Computed values

Ga7P5As2 (R3m) / GFN1-xTB (tight binding) / K_0 66 GPa
Sn2GeSiO8 (Cmmm) / DFT-PBEsol / K_0 226 GPa